{"formula": "individual Cl atom on the (0001) surface of Zn", "xc": "r2SCAN+rVV10", "adatom–Zn bond length (shortest) at the most stable site [Å]": 2.43, "Δz from the clean surface's topmost atom, at the most stable binding site [Å]": 2.51, "Bader charge at the most stable site [e]": -0.64, "Hirshfeld spin moment (absolute value) of the adsorbed atom at its global-minimum adsorption site [Bohr magnetons]": 0.00}
{"formula": "isolated F atom adsorbed on the bare (10-10) facet of wurtzite ZnO", "xc": "r2SCAN+rVV10", "remark": "may depend on the cell and k-mesh", "shortest distance to an Zn atom at the transition state of the lowest-barrier hop [Å]": 1.80, "elevation above the unadsorbed surface's outermost atom at the activated state of the easiest hop [Å]": 1.58, "Bader charge at the saddle point of the lowest-barrier hop [e]": -0.75, "Hirshfeld spin moment (absolute value) of the diffusing adatom at the top of the lowest hopping barrier [Bohr magnetons]": 0.02}